Computed values

Crystal & Symmetry & Method & Energy of formation [eV per atom] & measured \\
\hline
C16 copper dialuminide & - & rev-vdW-DF2 in VASP & -0.17 & formation enthalpy -40.2 kJ/mol (θ) \\
B2 nickel monoaluminide & #221 & optB88-vdW//rev-vdW-DF2 & -0.66 & formation enthalpy -118 kJ/mol, or -0.611 eV/atom (β′, 298 K) \\